Simulation summary

formula & symmetry & theory & result \\
\hline
BaAg2SiTeSe3 & Cm & r2SCAN+rVV10 & average Bader volume of Ag 23.5 Å3; average Bader volume of Ba 27.6 Å3; average Bader volume of Si 9.7 Å3; average Bader volume of Te 36.9 Å3; average Bader volume of Se 31.9 Å3 \\
Ag2InTe3 & Cc & r2SCAN+rVV10 & average Bader volume of Ag 24.8 Å3; average Bader volume of In 24.8 Å3; average Bader volume of Te 39.8 Å3 \\